Simulation summary

When CsAgCl2 in Cmcm is calculated with HSE06+D3, the calculated least direct gap is 4.25 eV, the density is 4.51 g/cm³ and the energy above competing phases is -10 meV/atom.